| Compound | Space group | Case | Theory | ΔE vs. the undeformed cell [meV atom⁻¹] | Average of the two in-plane principal stresses (tension taken as positive) [GPa] |
|---|---|---|---|---|---|
| chalcopyrite MgSiN2 | I-42d | +2% biaxial strain in the (001) plane | vdW-DF2 | 5.063 | 3.675 |